DFT results

Within RPBE-D3(0) on r2SCAN+rVV10 geometries, one CO molecule on free-standing monolayer h-BN with a 16-atom hole (four rings, fused as in pyrene) whose 10 rim atoms each carry one H (the relaxed defect's two sides differ, and one is called the upper) (remark: r2SCAN+rVV10 missed its lab check on the few such cases measured; partly strain, at r2SCAN+rVV10's lattice constant; only a gas that has settled in a well meets a barrier) is found to have a ΔE (free gas → permeation TS) of -0.225 eV. one O2 molecule on free-standing graphene with a V_2 defect whose 4 edge carbons are exchanged for O was studied in r2SCAN+rVV10 (remark: r2SCAN+rVV10 missed its lab check on the few such cases measured; may not be converged; one such state, which may not be the lowest), where its chemisorbed-state energy referenced to the gas phase equals 0.41 eV. a lone HCl molecule on free-standing monolayer 1H-MoS2 with one Mo and its full shell of six S neighbours removed was studied in HSE06-D3(BJ) on r2SCAN+rVV10 geometries (remark: r2SCAN+rVV10 missed its lab check on the few such cases measured; the empty opening is metastable; one such state, which may not be the lowest), where its relative energy of the dissociated chemisorbed state (free-gas reference) equals -3.81 eV.